Computed values

crystal, symmetry, system, theory, "near-Fermi-level density of states (DOS, window half-width ≈ 0.2 eV) [states/eV per atom]"
Heusler YAu2In, Fm-3m, "(110) surface, 9.7 Å film", PBEsol, 0.552